First-principles data

We ran r2SCAN on PdPt3Ge2 (Pmc21) and found that its mean Bader charge (Pd) is -0.02 e, its mean Bader charge (Pt) is -0.47 e and its mean Bader charge (Ge) is 0.71 e.
We ran r2SCAN on ZrRh2Cu (Fm-3m) and found that its mean Bader charge (Zr) is 1.71 e, its mean Bader charge (Rh) is -0.85 e and its mean Bader charge (Cu) is -0.01 e.